CuBiGdO4 (I4mm) / r²SCAN+rVV10 / layer step in vacuum level 2.86 eV / layer thickness between outermost nuclei 4.16 Å / layer spacing in the crystal 6.20 Å / shortest contact between layers 2.94 Å
Tl3TeCl7 (Cm) / r²SCAN+rVV10 / layer step in vacuum level 1.46 eV / layer thickness between outermost nuclei 4.82 Å / layer spacing in the crystal 6.96 Å / shortest contact between layers 3.35 Å
AlSbSe3 (Cmc2_1) / r²SCAN+rVV10 / layer step in vacuum level 0.12 eV / layer thickness between outermost nuclei 3.18 Å / layer spacing in the crystal 5.48 Å / shortest contact between layers 3.24 Å
Ti3PoCl7 (P3m1) / r²SCAN+U+rVV10 / layer step in vacuum level 0.15 eV / layer net moment 3 μB per formula unit / layer thickness between outermost nuclei 3.44 Å / layer strain when freed 0.2 % / layer spacing in the crystal 6.37 Å / shortest contact between layers 3.69 Å